Simulation summary

InGaZnO4 with an amorphous structure, O atom (bonded to 1 In, 2 Ga and 1 Zn; 2.58 Å from the defect) at an O vacancy holding one H (charge +1; as H on metal; the missing O was bonded to 2 In and 1 Ga; nearest metals Ga at 1.8 Å, In at 2.2 Å, In at 3.0 Å, Ga at 3.7 Å and Ga at 3.7 Å) / LAK on r2SCAN geometries (remark: such values missed their lab check; a learned potential made the glass; the sign means little, as η is near 1) / ¹⁷O quadrupole coupling constant (C_Q) -3.63 MHz